[PBE+D3(BJ)] hexagonal ordered W0.5Mo0.5SeTe in No. 187: electron effective mass m* = 0.42 mₑ
[GFN1-xTB (tight binding)] monoclinic ordered W0.5Mo0.5Se1.75Te0.25 in No. 6, biaxially strained by +0.75% in the (100) plane (remark: doubtful: it relaxed to a cell whose proportions differ from the given one's by over 8%): electron effective mass m* = 1.00 mₑ